First-principles data

LiH (Fm-3m) by r²SCAN → formation energy -0.47 eV per atom [experiment: formation enthalpy = -90.54 kJ/mol (298.15 K)]
GeO$_3$Sr (#2) by HSE → formation energy -2.39 eV per atom
Ag$_5$Ba$_2$S$_6$Y (#12) by r²SCAN → formation energy -1.25 eV per atom
Cu$_8$MnNb$_4$O$_{32}$Sr$_8$Y$_3$ (#1) by r2SCAN+U → formation energy -2.59 eV per atom
Na2CdS2 (Ibam) by r2SCAN+rVV10 → formation energy -1.07 eV per atom
rock-salt BaO (Fm-3m) by GGA-PBEsol → formation energy -2.60 eV per atom [experiment: formation enthalpy = -553.5 kJ/mol]
alpha-AgO$_3$V, spin-paired calculation by r²SCAN → formation energy -1.85 eV per atom
N$_8$ScZr$_7$ (#12) by r2SCAN+rVV10 → formation energy -2.06 eV per atom
Ba$_2$InIrO$_6$ (#164) by r²SCAN → formation energy -2.04 eV per atom
ThAl3 (P63/mmc) by r²SCAN → formation energy -0.43 eV per atom [experiment: formation enthalpy = -26.7 kcal/mol (298 K)]
SrMg8Hg7Zn16S32 (P-42m) by r2SCANh → formation energy -1.03 eV per atom
In$_2$MgO$_4$ (#91) by r²SCAN → formation energy -2.15 eV per atom
CaGe$_4$O$_9$ (#5) by HSE → formation energy -1.94 eV per atom
Al$_{31}$As$_{24}$ReSb$_8$ (#160) by r2SCAN+rVV10 → formation energy -0.42 eV per atom
ErTa2N4 (Pnma) by r²SCAN → formation energy -1.52 eV per atom
Ag$_2$BeSiTe$_4$ (#82) by r2SCAN+rVV10 → formation energy -0.17 eV per atom
Cd$_2$O$_8$Ti$_3$ (#12) by HSE → formation energy -2.58 eV per atom
Al$_5$Ni$_2$Zr (#139) by r²SCAN → formation energy -0.62 eV per atom
AlCuNd (#189) by r²SCAN → formation energy -0.41 eV per atom
Ba$_2$HPt$_{10}$ (#35) by r²SCAN → formation energy -0.52 eV per atom
Fe$_2$GdO$_6$Y (#26) by r²SCAN → formation energy -2.78 eV per atom
BiPbPt (#10) by r²SCAN → formation energy -0.25 eV per atom
Al$_4$Tb (#74) by r²SCAN → formation energy -0.38 eV per atom
Mn$_5$Ni$_8$Sn$_3$ (#166) by r2SCAN+rVV10 → formation energy -0.26 eV per atom
Ac$_3$In$_{11}$ (#71) by r2SCAN+rVV10 → formation energy -0.48 eV per atom
Ca$_{11}$CdF$_{12}$O$_{12}$ (#1) by r²SCAN → formation energy -3.06 eV per atom
In$_3$Sr$_5$ (#140) by r²SCAN → formation energy -0.46 eV per atom
Fe$_3$GeZr$_2$ (#194) by r²SCAN → formation energy -0.39 eV per atom
CV$_3$Zr$_3$ (#227) by r²SCAN → formation energy -0.23 eV per atom
Br$_6$NbO$_4$Pr$_3$ (#176) by r2SCAN+rVV10 → formation energy -2.71 eV per atom
Pb31CoSe32 (P4/mmm) by r2SCAN+rVV10 → formation energy -0.64 eV per atom
Ru$_3$Te$_8$ (#148) by r²SCAN → formation energy -0.23 eV per atom